Simulation summary

## low-density a-InGaZnO4 model with ρ = 5.53 g·cm⁻³, In atom (bonded to 6 O; 3.75 Å from the defect) at an O vacancy holding one H (charge -1; as H on metal; the missing O was bonded to 2 In and 1 Zn; nearest metals Zn at 1.7 Å, In at 1.7 Å, In at 2.3 Å, Zn at 3.2 Å and In at 3.3 Å)
HSE06 on r2SCAN geometries results
remark: such values missed their lab check, which had only other elements; a learned potential made the glass; metals trap two of the electrons, and in HSE06 such forms are almost never as stable as charge +1
C_Q(¹¹⁵In): 238 MHz